First-principles data

Task: estimate the MGGAC result for the ScAuZnAl (110) surface [#216] (6.8 Å thin film).
Answer: N(E) within ~0.2 eV of E_F 0.509 states/eV per atom

Task: estimate the vdW-DF-C09 result for the (100) surface of Ag3Cu [P4/nmm] (8.5 Å film).
Answer: N(E) within ~0.2 eV of E_F 0.356 states/eV per atom

Q: What does DFT (LDA) give for the Hf2RuRh (110) surface [#123] (4.5 Å thin film)?
A: The N(E) within ~0.2 eV of E_F is 0.704 states/eV per atom.

Task: estimate the DFT (r2SCAN) result for a (110) film of ZrPd2In (about 9 Å thick, with Sn for the outermost In).
Answer: N(E) within ~0.2 eV of E_F 0.698 states/eV per atom

Task: estimate the r²SCAN+rVV10 result for the Sc3GaO (10-10) surface [#194] (21.0 Å thin film).
Answer: N(E) within ~0.2 eV of E_F 0.959 states/eV per atom

Q: What does hybrid DFT (HSE06) give for the Pd4AuSn (100) surface [#12] (16.7 Å thin film)?
A: The N(E) within ~0.2 eV of E_F is 0.333 states/eV per atom.

Task: estimate the DFT-PBEsol result for Y2ScCu3 [P4/mmm].
Answer: N(E) within ~0.2 eV of E_F 0.621 states/eV per atom, shear modulus (VRH average) 38.17 GPa, E_VRH 99.35 GPa, elastic stiffness constant C11 125.0 GPa, elastic stiffness constant C12 62.31 GPa and elastic stiffness constant C13 60.65 GPa

Q: What does hybrid DFT (HSE06) give for the (001) surface of Ti2TaSi6 [C222] (6.5 Å film)?
A: The N(E) within ~0.2 eV of E_F is 0.667 states/eV per atom.

Task: estimate the DFT-PBEsol result for a (10-10)-oriented slab of Nb2CoAl3 (about 13 Å thick, orientation given in the ordered crystal's axes, with silicon in place of the outermost aluminum).
Answer: N(E) within ~0.2 eV of E_F 0.652 states/eV per atom

Q: What does r²SCAN+D3(BJ) give for the TiV2C2 (11-20) surface [#166] (10.3 Å thin film)?
A: The N(E) within ~0.2 eV of E_F is 0.548 states/eV per atom.

Q: What does r²SCAN+SOC give for the Ba3Ag2Sn2 (010) surface [#12] (4.9 Å thin film)?
A: The N(E) within ~0.2 eV of E_F is 0.782 states/eV per atom.

Q: What does DFT (LDA) give for the (100) surface of Ga2Sn2Bi [P4/mbm] (8.5 Å film) (remark: doubtful)?
A: The N(E) within ~0.2 eV of E_F is 0.387 states/eV per atom.